## cubic Na₃AgBr₄ (No. 221)
AM05 results
remark: doubtful: it includes the strain energy of another functional's geometry
excess enthalpy over a mechanical mixture of Fm3̄m AgBr and Fm3̄m NaBr: 4.112 meV/atom